First-principles data

formula & space group & system & theory & remark & result \\
\hline
single-silanol-terminated (101) surface of α-cristobalite SiO$_2$ with a hydroxyl density of 4.9 nm⁻² & - & etch step (*O)3SiF + HF(g) + H2O(g) → (*O)2SiF2 + *OH + H2O(g) (HF breaking the Si-O back bond, with H2O as the proton's relay; biaxially strained by -4%), lateral cell size: 1.50 nm² & transition-state theory on HSE06-D3(BJ)//r²SCAN+rVV10 with a CCSD(T) cluster correction & r2SCAN+rVV10 missed its lab check on barriers & log10 of the rate constant of crossing the barrier in s⁻¹ (from the adsorbed state, 25 °C) -13.9; log10 of the rate constant of crossing the barrier in s⁻¹ (from the adsorbed state, 250 °C) -2.9; log10 of the rate constant of crossing the barrier in s⁻¹ (from the adsorbed state, 600 °C) 3.0 \\
CH$_2$CCCCH* → CH$_2$CCC* + CH* on Co/Si-terminated CoSi$_2$(110) & - & - & r²SCAN+rVV10//rev-vdW-DF2 & not checked against measurements & reaction energy (each species adsorbed separately) 0.05 eV \\
amorphous HfO2 with 6.7 F per nm² & - & C atom (bonded to 3 H and Ga; C-Ga 1.94 Å) of intact adsorbed GaMe3, coverage 0.84 per nm² & r²SCAN ΔSCF on r²SCAN+rVV10 geometries & its lab check passed, but had no case like this; one small patch, and a learned potential made the glass; the surface is metastable, as it has a lower form & core-level C 1s binding energy (from the vacuum level of the adsorbate-free surface, calibrated to one measured line) 288.77 eV \\
a-In–Ga–Zn–O with cation ratio In:Ga:Zn = 5:1:6 & - & 30 In atoms, quenched sample no. 6, free of defects & DFT (r2SCAN) & such values missed their lab check, which had only other elements; a learned potential made the glass & mean size of the quadrupole coupling C_Q of ¹¹⁵In (over all) 192 MHz; mean size of the quadrupole coupling C_Q of ¹¹⁵In (over the 17 bonded to 5 O) 210 MHz; mean size of the quadrupole coupling C_Q of ¹¹⁵In (over the 13 bonded to 6 O) 168 MHz \\
wurtzite AlN & P6$_3$mc & magnesium-hafnium pair (Mg$_\text{Al}$–Hf$_\text{Al}$), charge -1, spin 1/2, about Cs symmetry, nucleus: N with 3 Al at 1.87 to 1.89 Å and 1 Hf at 2.12 Å, 2.12 Å from the atom with the most spin & hybrid DFT (HSE06) & - & quadrupole coupling eQVzz/h of ¹⁴N 0.61 MHz; field-gradient asymmetry η 0.73; net spin on the atom (in its Voronoi cell) 0.051 electrons; net s spin on the atom (in its PAW sphere) 0.002 electrons; net p spin on the atom (in its PAW sphere) 0.009 electrons \\
4H-SiC & - & oxygen-fluorine pair (O$_\text{i}$–F$_\text{C}$), 4H polytype, charge 0, Cs symmetry, local vibrational mode: the only one, an asymmetric Si-O-Si stretch & HSE06 at r²SCAN's lattice & may lie within the host's longitudinal optical band & harmonic wavenumber (96-site cell, one k-point) 1019 cm-1 \\
cubic BN (F-43m) with C on 6.25% of the N sites (5.3×10²¹ cm⁻³) & - & periodic array of neutral dopants, at the undoped r2SCAN lattice, no spin-orbit coupling & TASK on r²SCAN geometries & not checked against measurements & Fermi level below the valence band edge (undoped host with as many holes in jellium) 0.516 eV \\
Ga7AlAs8 & F-43m & Na on Al's site, an ordered alloy & hybrid DFT (HSE06) & spin-orbit coupling matters here, and is left out; may be too deep; a charge may not be stable & transition level above valence band (0/-1) 0.40 eV; transition level below conduction band (0/-1) 1.09 eV \\
COH adsorbed on Si-terminated HfSi(210) (axes b < c < a) & - & - & rev-vdW-DF2 & this method missed its lab check & formation energy (against CH4(g), H2O(g) and H2(g)) 1.82 eV \\
rhombohedral YOF & R$\bar{3}$m & carbon interstitial (C$_\text{i}$) & DFT (r2SCAN) & this charge state isn't settled & distance from the C atom to its nearest neighbour, Y (charge -4) 2.18 Å \\
a shorted capacitor of polar (Pca21) Hf0.5Zr0.5O2 (111) between Rh(111) electrodes & - & 6 cation planes thick, ordered alloy, fcc Rh strained to fit the film, abrupt single-domain model, polarization counted from cubic fluorite, with 1/2 O added and 1/2 H added for each outermost cation at its top interface, polarized toward the top interface & PBEsol on r²SCAN+rVV10 geometries & not checked against measurements; includes any change in the interface's reconstruction & energy change from the stoichiometric interface (relative to O2 and H2 at 0 K, uncorrected) -2.77 eV per OH added \\
h-BN & P63/mmc & vacancy of B, net spin 2 μB at charge -1 and 1 μB at charge -2 & HISS & one vibration describes it poorly; the carrier moves to other atoms on the way, and a lower barrier may exist; such barriers missed their lab check, and real ones can be far lower & Marcus capture barrier (hole capture at charge -2) 2.37 eV \\
gaseous NbCl4(OSiMe3) & - & name: tetrachloro(trimethylsiloxo)niobium & G0W0@ωB97X-D3(BJ)//ωB97X-D3(BJ) & not checked against measurements & binding energy of occupied level 13 (counted from the highest, with levels of like energy grouped) 14.8 eV; binding energy of occupied level 14 (counted from the highest, with levels of like energy grouped) 15.1 eV; binding energy of occupied level 15 (counted from the highest, with levels of like energy grouped) 15.4 eV; binding energy of occupied level 16 (counted from the highest, with levels of like energy grouped) 17.7 eV; binding energy of occupied level 17 (counted from the highest, with levels of like energy grouped) 22.8 eV; binding energy of occupied level 18 (counted from the highest, with levels of like energy grouped) 23.7 eV \\
the reaction Rh(EtCp)(cod)* + O* → Rh(cyclo[CCH2CH2CHCHCH2CH2CH])(EtCp)* + OH* on Rh(211) & - & cod: 1,5-cyclooctadiene & RPBE//rev-vdW-DF2 & an adsorbate's ring lies on the surface, and has nearly left its metal & activation barrier from the separately adsorbed reactants 1.03 eV \\
2×1-reconstructed Si(100) slab with both atoms of every dimer singly H-terminated & - & C atom (in C5H7CuO2; bonded to H and 2 C) of the adsorbed product of the step Si-H* + Cu(acac)2 → Si-Cu(acac)* + Hacac, coverage 0.85 × 10¹⁴ cm⁻² & r²SCAN ΔSCF on r²SCAN+rVV10 geometries & not checked against measurements; the product may have lower forms & core-level C 1s binding-energy shift (relative to C bonded to 4 H in gaseous CH4) -2.26 eV; initial-state part of the C 1s shift (relative to C bonded to 4 H in gaseous CH4) 0.54 eV; final-state (screening) part of the C 1s shift (relative to C bonded to 4 H in gaseous CH4) -2.80 eV \\
SiMe3(NHSiMe3) adsorbed on Ge(100)-(2×1), with one OH and one H on each dimer, and every OH on the same side of the row & - & not dissociated, surface concentration 0.78E14 cm-2 & HSE06-D3//r²SCAN+rVV10 & not checked against measurements & adsorption energy (negative if bound) -1.02 eV \\
the aqueous conversion of [Ge(C6H4O2)(H2O)] (trigonal pyramidal, singlet, ligand bound by 2 phenolic O) to [Ge(C6H4O2)] (bent, singlet, ligand bound by 2 phenolic O) & - & balanced by liquid water; ligand, in any protonation state: catecholate & LC-ωPBE-D3(BJ)/SMD//B3LYP-D4 with no outer waters & not checked against measurements & standard Gibbs energy change at 25 °C 9.4 kJ/mol \\
chlorine interstitial in low-density a-InGaZnO$_4$ with a density of 5.24 g cm⁻³ & - & averaged over sites & r²SCAN + transition-state theory & a learned potential made the glass; not checked against measurements; a lower hop is often missed; one hop doesn't show how mobile it is; leaves out hops that are too fast for the theory, which lowers the mean & log10 of the lowest-barrier hop's rate per second (charge -1, Cl moves to another place, at 100 °C) 3.1; log10 of the lowest-barrier hop's rate per second (charge -1, Cl moves to another place, at 250 °C) 5.8; log10 of the lowest-barrier hop's rate per second (charge -1, Cl moves to another place, at 400 °C) 7.3 \\
bare Ir(111) & - & band of the C-H stretch of CH bonded to two C and Pt (2 modes per cell) at the reacting site after the step Pt(MeCp)Me3 → C9H15Pt* + H* (Pt(MeCp)Me3 dissociates at a C-H bond of the ring's methyl), 1.0 nm² cell & rev-vdW-DF2 & such values missed their lab check in r2SCAN+rVV10; the product may have lower forms & harmonic wavenumber (intensity-weighted mean) 3130 cm-1 \\
the aqueous conversion of [Zr(C4H2O4)(OH)2(H2O)2] (distorted octahedral, singlet, ligand bound by 2 carboxyl O) to [Zr(C4H2O4)(OH)2(H2O)5] (square antiprismatic, singlet, ligand bound by 1 carboxyl O) & - & balanced by liquid water; ligand, in any protonation state: maleate & r²SCAN-D4/SMD//B3LYP-D4 with no outer waters & not checked against measurements & standard Gibbs energy change at 25 °C 33.1 kJ/mol \\
amorphous Ga-Zn-O with Ga:Zn = 2:1 & - & O atom (neighbours Ga at 1.81 Å (which has 4 O), Zn at 1.93 Å (4 O), Ga at 1.93 Å (5 O); 3.43 Å from the defect) at an O vacancy (charge +2; the missing O was bonded to 2 Ga and 1 Zn; nearest metals Ga at 1.9 Å, Ga at 2.0 Å, Zn at 2.0 Å, Zn at 3.2 Å and Ga at 3.3 Å) & LAK with a full core hole on r²SCAN geometries & such values missed their lab check; a learned potential made the glass; includes a lasting rearrangement of the glass & shift of the onset of the O K-edge absorption (relative to the same atom without the defect) -0.23 eV; shift of the centroid of the O K-edge absorption (relative to the same atom without the defect) 0.10 eV \\
gas-phase dissociation SiCl3(NEt2) → SiCl2(NEt2) + Cl & - & - & CCSD(T)//ωB97X-D3(BJ) & not checked against measurements & bond dissociation energy at 0 K 4.75 eV \\
zinc-blende ZnS(110), with one H2S for each top Zn, a third of them split into SH and H & - & gain peak (mostly the S-H stretch of hydrogen-bonded SH2 bonded to Zn) in the infrared difference spectrum (after less before, reacting groups only, field normal to the surface, 20 cm-1 line width) of the step S-H* + HfCl4 → S-HfCl3* + HCl, 1.2 nm² cell & r²SCAN+rVV10 & not checked against measurements; the product may have lower forms & infrared intensity gained (per cell, as that of one line of the same height) 31 km/mol \\
HfZrO$_4$ & Pc & native oxygen interstitial (O$_\text{i}$), spin-polarized, total moment 0 μB at charge state 0 and 1 μB at charge state -1 & DD-r²SCAN & a lower electronic state was found; one charge is never the lowest (negative U); the host also self-traps holes; such values missed their lab check & vertical emission energy if radiative (hole capture at charge -1) 0.19 eV \\